First-principles data

Calculations on LiRh (Pm3̄m) with r²SCAN yield a calculated density of 7.58 g/cm3, an E_compound − E_competing phases of 244 meV/atom, a cohesive energy of 3.44 eV atom⁻¹ and a density of states at the Fermi level of 0.89 per eV per atom.